DFT-HSE06 predicts that substitutional carbon on the oxygen site neighboring an oxygen vacancy in β-gallium(III) oxide (O sites with 4 Ga ligands, mean bond length 2.01 Å, and 3 Ga ligands, mean bond length 1.87 Å, net spin moment 1 μB when the charge is +3 and 0 μB when it is +2) (remark: one charge is never the lowest (negative U); the pair isn't bound at some charges; such values missed their lab check) has a Franck–Condon energy EFC in final charge state +3, from the ground-state geometry of initial charge state +2 of 1.17 eV, a Huang–Rhys factor in charge state +3, starting from the geometry of charge state +2 of 29, an effective vibrational quantum ħΩ at charge +3 along the generalized coordinate Q between charge states +3 and +2 of 34 meV, a Franck–Condon energy EFC in final charge state +2, from the ground-state geometry of initial charge state +3 of 1.27 eV, a Huang–Rhys factor in charge state +2, starting from the geometry of charge state +3 of 30 and an effective vibrational quantum ħΩ at charge +2 along the generalized coordinate Q between charge states +3 and +2 of 38 meV. DD-r2SCAN predicts that substitutional zinc on the gallium site neighboring a nitrogen vacancy in gallium(III) nitride (GaN) (net spin moment: 0 μB for charge +2, 1 μB for charge +1) (remark: one charge is never the lowest (negative U); such values missed their lab check) has a Franck–Condon energy EFC in final charge state +2, from the ground-state geometry of initial charge state +1 of 0.90 eV, a Huang–Rhys factor in charge state +2, starting from the geometry of charge state +1 of 39, an effective vibrational quantum ħΩ at charge +2 along the generalized coordinate Q between charge states +2 and +1 of 20 meV, a Franck–Condon energy EFC in final charge state +1, from the ground-state geometry of initial charge state +2 of 0.98 eV, a Huang–Rhys factor in charge state +1, starting from the geometry of charge state +2 of 39 and an effective vibrational quantum ħΩ at charge +1 along the generalized coordinate Q between charge states +2 and +1 of 22 meV. DFT-HSE06 predicts that substitutional antimony on the zinc site in zinc telluride (ZnTe) (net spin moment: 1 μB for charge 0, 0 μB for charge -1) (remark: such values missed their lab check) has a Franck–Condon energy EFC in final charge state 0, from the ground-state geometry of initial charge state -1 of 0.75 eV and a Franck–Condon energy EFC in final charge state -1, from the ground-state geometry of initial charge state 0 of 0.43 eV. DD-r2SCAN gives substitutional phosphorus on the silicon site neighboring a nitrogen vacancy in beta-silicon nitride [P6_3/m] (at the N site with 3 Si neighbors (average distance 1.74 Å), spin moment 0 μB in the +2 charge state and 1 μB in the +1 charge state) (remark: one charge is never the lowest (negative U); such values missed their lab check) a Franck–Condon energy EFC in final charge state +2, from the ground-state geometry of initial charge state +1 of 1.96 eV and a Franck–Condon energy EFC in final charge state +1, from the ground-state geometry of initial charge state +2 of 1.02 eV. HISS predicts that substitutional molybdenum on the indium site neighboring an interstitial hydrogen atom in bixbyite indium(III) oxide (at the In site with 6 O neighbors (average distance 2.19 Å), spin moment 1 μB in the +3 charge state and 2 μB in the +2 charge state) (remark: the pair isn't bound at some charges; such values missed their lab check) has a Franck–Condon energy EFC in final charge state +3, from the ground-state geometry of initial charge state +2 of 1.17 eV, a Huang–Rhys factor in charge state +3, starting from the geometry of charge state +2 of 24, an effective vibrational quantum ħΩ at charge +3 along the generalized coordinate Q between charge states +3 and +2 of 45 meV, a Franck–Condon energy EFC in final charge state +2, from the ground-state geometry of initial charge state +3 of 1.25 eV, a Huang–Rhys factor in charge state +2, starting from the geometry of charge state +3 of 28 and an effective vibrational quantum ħΩ at charge +2 along the generalized coordinate Q between charge states +3 and +2 of 42 meV. DD-r2SCAN gives substitutional sulfur on the arsenic site neighboring an interstitial hydrogen atom in gallium(III) arsenide (GaAs) (spin state with total moment 0 μB for defect charge +2 and 1 μB for defect charge +1, metastable form of the defect at charge +2) (remark: one charge is never the lowest (negative U); the pair isn't bound at some charges; such values missed their lab check) a Franck–Condon energy EFC in final charge state +2, from the ground-state geometry of initial charge state +1 of 0.78 eV, a Huang–Rhys factor in charge state +2, starting from the geometry of charge state +1 of 26, an effective vibrational quantum ħΩ at charge +2 along the generalized coordinate Q between charge states +2 and +1 of 29 meV, a Franck–Condon energy EFC in final charge state +1, from the ground-state geometry of initial charge state +2 of 0.59 eV, a Huang–Rhys factor in charge state +1, starting from the geometry of charge state +2 of 23 and an effective vibrational quantum ħΩ at charge +1 along the generalized coordinate Q between charge states +2 and +1 of 25 meV. DFT-HSE06 predicts that Bi on Si's site next to C on Si's site in diamond cubic Si [Fd-3m] (net spin 1 μB at charge 0 and 0 μB at charge -1) (remark: such values missed their lab check) has a Franck–Condon energy EFC in final charge state 0, from the ground-state geometry of initial charge state -1 of 0.16 eV, a Huang–Rhys factor in charge state 0, starting from the geometry of charge state -1 of 5.8, an effective vibrational quantum ħΩ at charge 0 along the generalized coordinate Q between charge states 0 and -1 of 27 meV, a Franck–Condon energy EFC in final charge state -1, from the ground-state geometry of initial charge state 0 of 0.13 eV, a Huang–Rhys factor in charge state -1, starting from the geometry of charge state 0 of 5.1 and an effective vibrational quantum ħΩ at charge -1 along the generalized coordinate Q between charge states 0 and -1 of 26 meV. DFT-r2SCAN predicts that substitutional yttrium on the zirconium site neighboring an oxygen vacancy in HZO (HfZrO4) [Pc] (1Hf+2Zr-coordinated O site (mean 2.11 Å), net spin polarization 0 μB in the +1 charge state and 1 μB in the 0 charge state) (remark: such values missed their lab check) has a Franck–Condon energy EFC in final charge state +1, from the ground-state geometry of initial charge state 0 of 1.09 eV, a Huang–Rhys factor in charge state +1, starting from the geometry of charge state 0 of 33, an effective vibrational quantum ħΩ at charge +1 along the generalized coordinate Q between charge states +1 and 0 of 27 meV, a Franck–Condon energy EFC in final charge state 0, from the ground-state geometry of initial charge state +1 of 1.11 eV, a Huang–Rhys factor in charge state 0, starting from the geometry of charge state +1 of 32 and an effective vibrational quantum ħΩ at charge 0 along the generalized coordinate Q between charge states +1 and 0 of 28 meV.